{"formula": "cubic VFeRuGe", "sg": "F4̄3m, #216", "xc": "r²SCAN", "electrons per atom (filled shells, Ge 4s)": 1.3, "band centre from the Fermi level (filled shells, Ge 4s) [eV]": -10.42, "electrons per atom (filled shells, Ge 4p)": 3.1, "band centre from the Fermi level (filled shells, Ge 4p) [eV]": -4.77}
{"formula": "monoclinic yttrium diselenide", "sg": "P2₁/c, #14", "xc": "r²SCAN", "electrons per atom (filled shells, Y 4d)": 1.8, "electrons per atom (filled shells, Se 4p)": 4.5, "band centre from the valence band top (filled shells, Se 4p) [eV]": -3.35}
{"formula": "rhombohedral MgMn₃Br₈", "sg": "R3̄m, #166", "xc": "r2SCAN+U+rVV10", "electrons per atom (filled shells, Mn 3d)": 5.2, "band centre from the valence band top (filled shells, Mn 3d) [eV]": -3.23, "electrons per atom (filled shells, Br 4p)": 5.6, "band centre from the valence band top (filled shells, Br 4p) [eV]": -2.21}
{"formula": "orthorhombic KNaC₂", "sg": "Pnma, #62", "xc": "r²SCAN", "electrons per atom (filled shells, K 3p)": 6.0, "band centre from the valence band top (filled shells, K 3p) [eV]": -12.76, "electrons per atom (filled shells, C 2p)": 3.3, "band centre from the valence band top (filled shells, C 2p) [eV]": -1.28}
{"formula": "orthorhombic Sr₂SnSbS₅", "sg": "Cmc2₁, #36", "xc": "r2SCAN+rVV10", "electrons per atom (filled shells, S 3p)": 4.9, "band centre from the Fermi level (filled shells, S 3p) [eV]": -3.86}
{"formula": "tetragonal Ti₂Co₂CuAl₅", "sg": "P4/mbm, #127", "xc": "r²SCAN", "electrons per atom (filled shells, Al 3p)": 2.5, "band centre from the Fermi level (filled shells, Al 3p) [eV]": -3.85}
{"formula": "tetragonal LaNiSb₂", "sg": "I4/mmm, #139", "xc": "r²SCAN", "electrons per atom (filled shells, Sb 5s)": 1.6, "band centre from the Fermi level (filled shells, Sb 5s) [eV]": -9.51, "electrons per atom (filled shells, Sb 5p)": 3.5, "band centre from the Fermi level (filled shells, Sb 5p) [eV]": -2.95}
{"formula": "triclinic GdAl₂₂O₃₄", "sg": "P1̄, #2", "xc": "r²SCAN", "electrons per atom (filled shells, Gd 5d)": 1.4, "band centre from the valence band top (filled shells, Gd 5d) [eV]": -3.15, "electrons per atom (filled shells, Gd 4f)": 7.0, "band centre from the valence band top (filled shells, Gd 4f) [eV]": -6.86, "electrons per atom (filled shells, Al 3p)": 0.7, "band centre from the valence band top (filled shells, Al 3p) [eV]": -8.45}
{"formula": "orthorhombic C₂H₈N₆O₂", "sg": "Pna2₁, #33", "xc": "r2SCAN+rVV10", "electrons per atom (filled shells, C 2p)": 1.6, "band centre from the valence band top (filled shells, C 2p) [eV]": -6.17, "electrons per atom (filled shells, H 1s)": 0.5, "band centre from the valence band top (filled shells, H 1s) [eV]": -6.98, "electrons per atom (filled shells, O 2p)": 4.7, "band centre from the valence band top (filled shells, O 2p) [eV]": -2.90}
{"formula": "orthorhombic LaAu", "sg": "Cmcm, #63", "xc": "r²SCAN", "electrons per atom (filled shells, La 5d)": 2.2, "band centre from the Fermi level (filled shells, La 5d) [eV]": -2.19, "electrons per atom (filled shells, La 4f)": 0.2, "band centre from the Fermi level (filled shells, La 4f) [eV]": -2.20, "electrons per atom (filled shells, Au 5d)": 9.5, "band centre from the Fermi level (filled shells, Au 5d) [eV]": -5.01}
{"formula": "cubic Ni₃FeTe₄", "sg": "P4̄3m, #215", "xc": "r²SCAN", "electrons per atom (filled shells, Te 5p)": 4.4, "band centre from the Fermi level (filled shells, Te 5p) [eV]": -3.57}
{"formula": "hexagonal ZrMn₆GaSn₅", "sg": "P6̄m2, #187", "xc": "r²SCAN", "electrons per atom (filled shells, Ga 4p)": 2.6, "band centre from the Fermi level (filled shells, Ga 4p) [eV]": -3.03, "electrons per atom (filled shells, Sn 5s)": 1.5, "band centre from the Fermi level (filled shells, Sn 5s) [eV]": -7.65, "electrons per atom (filled shells, Sn 5p)": 3.0, "band centre from the Fermi level (filled shells, Sn 5p) [eV]": -3.36}
{"formula": "Cs5USe5", "sg": "C2/m", "xc": "r2SCAN+rVV10", "electrons per atom (filled shells, Cs 5p)": 6.0, "band centre from the valence band top (filled shells, Cs 5p) [eV]": -8.67, "electrons per atom (filled shells, U 6d)": 2.6, "electrons per atom (filled shells, U 5f)": 2.8, "band centre from the valence band top (filled shells, U 5f) [eV]": -0.63, "electrons per atom (filled shells, Se 4p)": 4.9}
{"formula": "CsV3[BP2O8(OH)2]2·2H2O", "sg": "C2/m", "xc": "r2SCAN+U", "electrons per atom (filled shells, Cs 5p)": 6.0, "band centre from the valence band top (filled shells, Cs 5p) [eV]": -7.79, "electrons per atom (filled shells, V 3d)": 3.1, "band centre from the valence band top (filled shells, V 3d) [eV]": -2.41, "electrons per atom (filled shells, H 1s)": 0.4, "band centre from the valence band top (filled shells, H 1s) [eV]": -8.68}
{"formula": "monoclinic Sr₈P₅", "sg": "C2/m, #12", "xc": "r2SCAN+rVV10", "electrons per atom (filled shells, P 3p)": 4.9, "band centre from the Fermi level (filled shells, P 3p) [eV]": -1.72}
{"formula": "monoclinic CsSr(N₃)₃", "sg": "C2/c, #15", "xc": "r²SCAN", "electrons per atom (filled shells, Cs 5p)": 6.0, "band centre from the valence band top (filled shells, Cs 5p) [eV]": -7.16, "electrons per atom (filled shells, N 2p)": 3.3, "band centre from the valence band top (filled shells, N 2p) [eV]": -4.19}
{"formula": "monoclinic Ca₂InBi₃", "sg": "C2/c, #15", "xc": "r2SCAN+rVV10", "electrons per atom (filled shells, In 5s)": 1.5, "band centre from the Fermi level (filled shells, In 5s) [eV]": -4.74, "electrons per atom (filled shells, In 5p)": 1.8, "electrons per atom (filled shells, Bi 6s)": 1.8, "band centre from the Fermi level (filled shells, Bi 6s) [eV]": -10.76, "electrons per atom (filled shells, Bi 6p)": 3.8}
{"formula": "trigonal Ti₉C₂O₄", "sg": "P3̄c1, #165", "xc": "r²SCAN", "electrons per atom (filled shells, Ti 3d)": 2.8, "band centre from the Fermi level (filled shells, Ti 3d) [eV]": -2.35, "electrons per atom (filled shells, C 2p)": 3.3, "band centre from the Fermi level (filled shells, C 2p) [eV]": -3.94, "electrons per atom (filled shells, O 2p)": 4.9, "band centre from the Fermi level (filled shells, O 2p) [eV]": -7.41}
{"formula": "cubic magnesium indium sulfide", "sg": "Fd3̄m, #227", "xc": "r²SCAN", "electrons per atom (filled shells, In 5s)": 0.9, "band centre from the valence band top (filled shells, In 5s) [eV]": -5.63, "electrons per atom (filled shells, In 5p)": 1.5, "electrons per atom (filled shells, S 3p)": 4.9, "band centre from the valence band top (filled shells, S 3p) [eV]": -1.85}
{"formula": "BaPtZn4", "sg": "Pmma", "xc": "r²SCAN", "electrons per atom (filled shells, Ba 5p)": 6.0, "band centre from the Fermi level (filled shells, Ba 5p) [eV]": -13.84, "electrons per atom (filled shells, Pt 5d)": 9.4, "band centre from the Fermi level (filled shells, Pt 5d) [eV]": -3.52, "electrons per atom (filled shells, Zn 3d)": 10, "band centre from the Fermi level (filled shells, Zn 3d) [eV]": -7.40}
{"formula": "hexagonal francium phosphide", "sg": "P6₃/mmc, #194", "xc": "r2SCAN+rVV10", "electrons per atom (filled shells, P 3p)": 4.7, "band centre from the Fermi level (filled shells, P 3p) [eV]": -0.45}
{"formula": "orthorhombic Zr₂PdC", "sg": "Cmcm, #63", "xc": "r²SCAN", "electrons per atom (filled shells, Zr 4d)": 2.8, "band centre from the Fermi level (filled shells, Zr 4d) [eV]": -2.56, "electrons per atom (filled shells, Pd 4d)": 9.3, "band centre from the Fermi level (filled shells, Pd 4d) [eV]": -3.28, "electrons per atom (filled shells, C 2p)": 3.3, "band centre from the Fermi level (filled shells, C 2p) [eV]": -3.04}
{"formula": "orthorhombic Ca₂NiIrSb₂", "sg": "Ibam, #72", "xc": "r²SCAN", "electrons per atom (filled shells, Sb 5p)": 4.2, "band centre from the Fermi level (filled shells, Sb 5p) [eV]": -3.49}
{"formula": "monoclinic MnSb₄Se₇", "sg": "Cm, #8", "xc": "r2SCAN+rVV10", "electrons per atom (filled shells, Mn 3d)": 5.3, "band centre from the valence band top (filled shells, Mn 3d) [eV]": -3.16, "electrons per atom (filled shells, Sb 5s)": 1.9, "band centre from the valence band top (filled shells, Sb 5s) [eV]": -8.68, "electrons per atom (filled shells, Sb 5p)": 2.5, "electrons per atom (filled shells, Se 4p)": 4.6}